DFT results

ωB97X-D3(BJ) gives gaseous AsH2(SiH3)⁻ (doublet, anion of: (silyl)arsine) (remark: the ion is at best metastable) a centre-to-ligand As–H distance of 1.522 Å, an interatomic distance d(As-Si) of 2.689 Å, an angle H-As-H of 92 deg and a θ(H–As–Si) of 95 deg.
r²SCAN+rVV10 predicts that a free-standing (110) film of 8 cation layers cut from monoclinic (P21/c) ZrO2 (with 1 H2O taken up on each face per 39 Å² cell) (remark: not checked against measurements; sensitive to the arrangement of H) has an absolute vacuum-level difference between the two surfaces of 0.00 eV and an ionisation energy minus that of the adsorbate-free film (taken from the bulk valence band edge, mean of both sides) of 0.79 eV.
r2SCAN meta-GGA predicts that Sn on In's site next to a vacancy of Zn in InGaZnO4 (P2/m) (Ga and Zn ordered in rows, charge -1, on the In site with 6 O at 2.17 to 2.23 Å, atom: O with 2 Ga at 1.84 Å and 1 Zn at 2.12 Å, 2.1 Å from the defect) has an O Bader charge q (ground state) of -1.27 e and a change in O Bader charge relative to the perfect crystal of 0.03 e.
HSE06 hybrid DFT gives a Co<sub>Si</sub> center in zinc-blende Si<sub>0.5</sub>Ge<sub>0.5</sub> (ordered alloy, lowest-energy configuration for each charge state) (remark: not checked against measurements) a formation energy relative to the unstrained crystal at -1.5% hydrostatic volume strain, defect charge 0 of -3 meV, a formation energy relative to the unstrained crystal at +1.5% hydrostatic volume strain, defect charge 0 of -1 meV, a change in defect formation energy at -2% biaxial strain in the (001) plane, most favorable orientation, charge state 0 of -229 meV, a change in defect formation energy at +2% biaxial strain in the (001) plane, most favorable orientation, charge state 0 of -106 meV and a ΔE<sub>form</sub> (-1% strain, uniaxial stress ∥ [110], q = 0, most stable orientation) of -47 meV.
HSE06 on r²SCAN geometries predicts that C2/m β-Ga<sub>2</sub>O<sub>3</sub> with 1.67% F substitution on the O sublattice (9.5×10²⁰ dopants/cm³) (neutral dopants periodically arranged on C<sub>s</sub> sites adjoining 3 Ga (including 1 tetrahedral), undoped lattice constants from r2SCAN, SOC omitted) (remark: this method missed its lab check; another form is close in energy, and other methods may prefer it) has an absorption-edge blueshift of the pristine host in the rigid-band approximation (RBA) at equivalent electron doping of 1.058 eV, a m*<sub>e</sub>,opt of the undoped host in the RBA at matched carrier density of 0.413 m0 and an unscreened plasma energy of the undoped host in the rigid-band approximation at the same electron concentration of 1.78 eV.
DFT (PBEsol) predicts that an I<sub>As</sub> center in GaAs (defect charge of +2) has a separation between the iodine atom and each of its 4 nearest gallium atoms of 2.84 Å and a force constant k of the I–Ga stretch (4 nearest Ga atoms) of 1.4 eV/Å².
optB88-vdW//rev-vdW-DF2 gives Si-terminated PtSi(011) slab (axes b < a < c) carrying adsorbed CH<sub>4</sub> (remark: the same calculation in rev-vdW-DF2 missed its lab check) an adsorption energy E<sub>ads</sub> (negative = bound) of -0.19 eV.
r²SCAN molecular dynamics gives one impact of a neutral 14.3 eV Xe atom on bare Pt(111) slab (polar angle of incidence 45°, impact parameters of 1.09 Å and 1.00 Å with respect to two first-layer Pt atoms, surface temperature 0 K, depth counted downward from the top host atom) (remark: one trajectory, not a mean) a distance of the incident particle from the nearest target atom 87.7 fs into the simulation of 1.98 Å, a distance of the incident particle from the nearest target atom 96.1 fs into the simulation of 2.12 Å, a distance of the incident particle from the nearest target atom 137.8 fs into the simulation of 2.84 Å, a distance of the incident particle from the nearest target atom 177.6 fs into the simulation of 3.25 Å, a distance of the incident particle from the nearest target atom 236.9 fs into the simulation of 4.07 Å and a distance of the incident particle from the nearest target atom 276.5 fs into the simulation of 4.77 Å.